Crystal	Space group	Functional	Result
P4N4Br8	P42/n	hybrid DFT (HSE06)	calculated bandgap 4.40 eV
SrAuZnSi2	I-4m2	DFT (r2SCAN)	calculated band gap including spin-orbit coupling 0.00 eV